Simulation summary

MgPd4Zn2Ga (Cmmm), at 4 GPa by r2SCAN meta-GGA => a 5.750 angstrom, unit-cell parameter b 17.32 angstrom, c lattice constant 6.789 angstrom, D_calc 9.587 g cm⁻³, ⟨dNN⟩ 2.629 angstrom, shortest bond length from Zn to its first coordination sphere 2.633 angstrom
rhombohedral YZrTiNi₉ intermetallic (R3m, #160), biaxially strained by +2% in the (0001) plane by r2SCAN meta-GGA => a 4.896 angstrom, c lattice constant 23.11 angstrom, D_calc 7.853 g cm⁻³, ⟨dNN⟩ 2.473 angstrom, shortest bond length from Ti to its first coordination sphere 2.748 angstrom, maximum first-shell bond length around titanium 3.198 angstrom
trigonal MnSrSO₆ (P312, #149) by DFT (PBEsol) => a 4.763 angstrom, c lattice constant 5.323 angstrom, D_calc 4.297 g cm⁻³, ⟨dNN⟩ 1.787 angstrom
rhombohedral BaMgAgGa intermetallic (R3m, #160), at p = 1.5 GPa by r2SCAN meta-GGA => a 4.683 angstrom, c lattice constant 17.26 angstrom, D_calc 5.155 g cm⁻³, ⟨dNN⟩ 2.877 angstrom, shortest bond length from Ag to its first coordination sphere 2.734 angstrom, maximum first-shell bond length around silver 2.875 angstrom